r2SCAN+rVV10 run on clean (0001) surface of ruthenium, HfCl4 adsorbed on a full inhibitor layer of butanethiol (bound by BuSH → C4H9S* + ½ H2; 5.7 per nm²), slab cell with a surface area of 1.57 nm² finished: minimum interatomic distance between Hf of the adsorbed molecule and H of the inhibitor layer = 2.71 Å, height of the precursor Hf atom above the topmost heavy atom of the undisturbed layer = 2.8 Å, q_Bader of the adsorbed molecule = -0.03 e